Calculated properties

With optB88-vdW, we obtain for Ti10TaNbSb4 (space group I-42m) a DOS near E$_{F}$ (about ±0.4 eV) of 1.413 states/eV per atom. With HSE06, we obtain for Ga$_{3}$As$_{2}$Sb (space group P2$_{1}$) a theoretical maximum gap around the Fermi energy of 0.839 eV and a theoretical E$_{LUMO}$ − E$_{HOMO}$ of 0.839 eV. With r2SCAN, we obtain for the SnGeSi(010) surface (space group Imma) (8.4 Å film, hydrogen-capped) a centre-to-centre vertical distance between the film's highest and lowest atoms other than hydrogen of 6.266 Å and a minimum interatomic distance excluding H atoms of 2.435 Å. Calculations on Ga2AlBAs4 (space group Cm) with PBEsol yield a volume per atom of 20.2 Å3/atom. With r2SCAN+SOC, we obtain for La2AlSi (space group P21/m) a theoretical E$_{g}$ of 0.00 eV. Calculations on the hexagonal La$_{2}$O$_{3}$(10-11) surface (space group P-3m1) (5.9 Å film) with HISS+SOC yield an E$_{vac}$ − E$_{CBM}$ of 0.94 eV. Experiment gives La2O3 (P-3m1) an electron affinity of 1.9 eV. With r2SCAN, we obtain for ordered SnSi$_{1.5}$Ge$_{0.5}$C$_{2}$ (space group Imm2) a unit cell dimension a of 3.237 Å, a b-axis length of 3.439 Å, a cell length c of 25.55 Å, a density ρ of 5.165 g/cm³, an average nearest-neighbor distance of 2.005 Å and a minimum distance between any two atoms of 1.903 Å. With r2SCAN, we obtain for a neutral aluminum vacancy defect (VAl) in AlNbO$_{4}$ (space group F-43m) (24-atom cell, from the pure elements) a formation enthalpy of 15.69 eV. Calculations on a neutral selenium vacancy defect (VSe) in Sr$_{3}$SSe$_{2}$ (space group Immm) (30-atom cell) with PBEsol (remark: doubtful) yield a net μ$_{spin}$ per cell of 0.145 μB and a maximum local spin moment of 0.003 μB. Calculations on the Sr$_{2}$RhGa(11-20) surface (space group R3m) (6.4 Å film) with HSE06 yield a theoretical E$_{g}$ of 0.00 eV. With SCAN+rVV10, we obtain for CV$_{2}$ (space group P-3m1) a DOS near E$_{F}$ (about ±0.4 eV) of 0.529 states/eV per atom. Calculations on ordered BeZnTe$_{1.5}$S$_{0.5}$ (space group Cm) with PET-MAD-S 1.6 (machine-learned potential) yield a bulk modulus B$_{0}$ of 56 GPa. With r2SCAN+SOC, we obtain for the Sc$_{5}$Au$_{4}$In(101) surface (space group P4/mmm) (13.2 Å film) (remark: doubtful: it includes the strain energy of another functional's geometry) a surface energy per unit area of 1.47 J m-2. Calculations on InPO$_{4}$ (space group I-4) with HSE06 (remark: doubtful) yield a directionally averaged hole effective mass (harmonic mean) of 4.004 m0. Calculations on tin on the arsenic site (SnAs) (site 2 of 3) in SrPt$_{4}$As$_{6}$ (space group C2/c) (1 in 24) with r2SCAN yield a unit cell dimension a of 8.674 Å, a b-axis length of 8.395 Å, a cell length c of 12.10 Å, a mean dopant-site bond length (CN = 4) of 2.594 Å and a ΔV$_{atom}$/V$_{atom}$ of 1.091 %. Calculations on a neutral nitrogen vacancy defect (VN) (site 5 of 7) in Sc$_{4}$Al$_{3}$N$_{7}$ (space group Cm) (42-atom cell, from the pure elements) with LDA (remark: doubtful: it includes the strain energy of another functional's geometry) yield a formation enthalpy of 4.33 eV. With r2SCAN+SOC, we obtain for gallium on the silicon site (GaSi) (site 1 of 2) in NbTi$_{2}$Si$_{2}$C$_{5}$ (space group P3m1) (1 in 8) an energy of substitution of 0.68 eV. Calculations on HfPd4In3 (space group I4/mmm) with PBEsol yield a bulk modulus B$_{0}$ of 147 GPa. Calculations on a neutral nitrogen vacancy defect (VN) (next to 4 Ta) in MgTa$_{2}$N$_{4}$ (space group Cmcm) (42-atom cell, from the pure elements) with HSE06 (remark: doubtful: it includes the strain energy of another functional's geometry) yield a formation enthalpy of 2.41 eV. Calculations on a neutral palladium vacancy defect (VPd) in Y$_{5}$Rh$_{2}$Pd (space group Fmmm) (32-atom cell, from the pure elements) with PET-OMat-S (machine-learned potential) yield a formation enthalpy of 2.51 eV. With HSE06, we obtain for chalcopyrite-type CuPN$_{2}$ a theoretical maximum gap around the Fermi energy of 3.293 eV and a theoretical E$_{LUMO}$ − E$_{HOMO}$ of 3.293 eV. With HSE06, we obtain for RuPd$_{3}$Si$_{2}$Ge$_{2}$ (space group Pm) (remark: doubtful: it includes the strain energy of another functional's geometry) a formation enthalpy of -0.60 eV/atom. With PBEsol, we obtain for the (110) surface of MgHf3N (space group Cmcm) (6.3 Å film) a surface energy per unit area of 2.22 J m-2. With HSE06, we obtain for a neutral Hg vacancy in HgMnF6 (space group R-3) (32-atom cell, from the pure elements) (remark: doubtful: it includes the strain energy of another functional's geometry) a formation enthalpy of 7.96 eV.